DFT results

Compound; Symmetry; Case; Method; Remark; Result
NbAg; P4/mmm; +3% biaxial strain in the (001) plane, other dimensions held; optB88-vdW; -; "electronic DOS in a window of about ±0.2 eV centered on the Fermi energy 1.065 states/eV per atom; ⟨v_F⟩ 4.951 10⁵ m/s"
tetragonal FeIr2Ni; P4/mmm, no. 123; -; LAK; -; "electronic DOS in a window of about ±0.2 eV centered on the Fermi energy 0.896 states/eV per atom; ⟨v_F⟩ 3.554 10⁵ m/s; spin polarization near the Fermi level -0.69 %; max. atomic spin moment m_s 3.327 μ_B"
ZrTiSi4; Amm2; -; LDA; -; electronic DOS in a window of about ±0.2 eV centered on the Fermi energy 0.225 states/eV per atom
tetragonal Fe2Co3Cu3; P4mm, no. 99; (001) biaxial strain, ε = +1.2%; PBE; -; "electronic DOS in a window of about ±0.2 eV centered on the Fermi energy 0.816 states/eV per atom; spin polarization near the Fermi level -59.85 %; max. atomic spin moment m_s 2.731 μ_B; E(ε) − E(0) 1.127 meV per atom; avg. in-plane stress (+ = tension) 1.478 GPa"
monoclinic RuCoNi; C2/m, no. 12; [010] axis strained uniaxially by -1.5%; r2SCAN; -; "electronic DOS in a window of about ±0.2 eV centered on the Fermi energy 1.154 states/eV per atom; spin polarization near the Fermi level -25.02 %; max. atomic spin moment m_s 1.926 μ_B"
tetragonal SrAl4; I4/mmm, no. 139; [001] axis strained uniaxially by +3%; PBE+D3(BJ); doubtful; electronic DOS in a window of about ±0.2 eV centered on the Fermi energy 0.252 states/eV per atom
hexagonal Ni6BSi2; P-62m, no. 189; -; r2SCAN; -; electronic DOS in a window of about ±0.2 eV centered on the Fermi energy 0.405 states/eV per atom
Be2Ta3; P4/mbm; -; LDA; -; electronic DOS in a window of about ±0.2 eV centered on the Fermi energy 0.779 states/eV per atom
rocksalt zirconium monosulfide; Fm-3m, no. 225; -; PBEsol; -; "electronic DOS in a window of about ±0.2 eV centered on the Fermi energy 0.623 states/eV per atom; ⟨v_F⟩ 8.241 10⁵ m/s"
orthorhombic Ni3Cu; Cmmm, no. 65; -; WC; -; "electronic DOS in a window of about ±0.2 eV centered on the Fermi energy 1.318 states/eV per atom; ⟨v_F⟩ 2.321 10⁵ m/s; spin polarization near the Fermi level -66.56 %; max. atomic spin moment m_s 0.502 μ_B"
orthorhombic Mn2FePtZn4; Pmmm, no. 47; -; r2SCAN; -; "electronic DOS in a window of about ±0.2 eV centered on the Fermi energy 0.426 states/eV per atom; spin polarization near the Fermi level -39.88 %; max. atomic spin moment m_s 3.770 μ_B"
tetragonal TiRu2Al; P4/mmm, no. 123; [001] axis strained uniaxially by +2%; PBE; -; "electronic DOS in a window of about ±0.2 eV centered on the Fermi energy 0.635 states/eV per atom; ⟨v_F⟩ 3.793 10⁵ m/s; E(ε) − E(0) 4.998 meV per atom; applied uniaxial stress (σ > 0 for tension) 5.582 GPa"
orthorhombic PtAl4; Ccce, no. 68; lattice parameters set to CoAl4 values; RPBE; -; electronic DOS in a window of about ±0.2 eV centered on the Fermi energy 0.406 states/eV per atom
TaWTe4; P-6m2; -; PBE; -; electronic DOS in a window of about ±0.2 eV centered on the Fermi energy 0.515 states/eV per atom
cubic Sr2ZrFeO6; Fm-3m, no. 225; -; r2SCAN; doubtful; "electronic DOS in a window of about ±0.2 eV centered on the Fermi energy 0.393 states/eV per atom; spin polarization near the Fermi level -100 %"
rhombohedral LaBiFe2O6; R32, no. 155; -; SCAN; -; "electronic DOS in a window of about ±0.2 eV centered on the Fermi energy 0.330 states/eV per atom; spin polarization near the Fermi level -35.33 %; max. atomic spin moment m_s 3.787 μ_B"